DFT results

Crystal & Space group & Functional & Remark & Bulk-to-shear modulus ratio & Longitudinal acoustic velocity [km s⁻¹] & Shear wave velocity [km s⁻¹] & Average acoustic velocity [km s⁻¹] & T$_D$ [K] & Minimum lattice thermal conductivity κ$_{min}$ [W/(m K)] \\
\hline
Sr$_9$Cr$_5$O$_{18}$ & #36 & r2SCAN+U & - & 1.70 & 6.43 & 3.69 & 4.10 & 510 & 1.3 \\
CaCuP$_2$O$_7$ & #14 & r2SCAN & - & 1.76 & 6.09 & 3.46 & 3.85 & 504 & 1.4 \\
RuO(PO$_4$) & #15 & r2SCAN & - & 1.31 & 6.43 & 3.95 & 4.36 & 573 & 1.6 \\
Nb$_2$NiSe$_6$ & #12 & r2SCAN+rVV10 & metallic, and in good metals electrons carry most of the heat & 1.95 & 3.35 & 1.85 & 2.06 & 220 & 0.50 \\
SrNiP & #198 & r2SCAN & metallic, and in good metals electrons carry most of the heat & 2.23 & 5.15 & 2.73 & 3.05 & 337 & 0.82 \\
Zr$_2$TiAs$_2$ & #127 & r2SCAN & metallic, and in good metals electrons carry most of the heat & 1.82 & 5.82 & 3.27 & 3.64 & 411 & 0.99 \\
Sc$_5$IrIn$_4$ & #123 & r2SCAN & metallic, and in good metals electrons carry most of the heat & 1.74 & 4.55 & 2.60 & 2.88 & 310 & 0.71 \\
Co$_2$RhS$_4$ & #74 & r2SCAN & - & 1.85 & 5.94 & 3.33 & 3.71 & 438 & 1.1 \\
Rb$_2$Sr$_2$(CO$_3$)$_3$ & #199 & r2SCAN & - & 2.27 & 4.47 & 2.36 & 2.64 & 319 & 0.85 \\
FeIn2Se4 & I-42m & r2SCAN+rVV10 & - & 2.00 & 3.37 & 1.85 & 2.06 & 204 & 0.43 \\
Sr5BiNi2O10 & I4/mmm & r2SCAN+U & metallic, and in good metals electrons carry most of the heat & 1.80 & 5.55 & 3.13 & 3.48 & 432 & 1.1 \\
La$_4$Mg$_3$Sn & #166 & r2SCAN & metallic, and in good metals electrons carry most of the heat & 1.91 & 3.62 & 2.01 & 2.24 & 211 & 0.43 \\